DFT results

* monoclinic VNiLu2O6 in P2_1/c, no. 14: PBE+U magnetic moment 0.3 μB/atom
* Ba2HfRuO6 in P4/mmm, -1.6% biaxial strain in the (001) plane: LDA (remark: not the ground state) magnetic moment 0.0 μB/atom
* trigonal Mn2Ag14O9 in P3, no. 143: r²SCAN magnetic moment 0.0 μB/atom
* Cd4Fe4CO in Pmmm, on the lattice of Mn4Fe4CO: GGA-PBEsol magnetic moment 0.8 μB/atom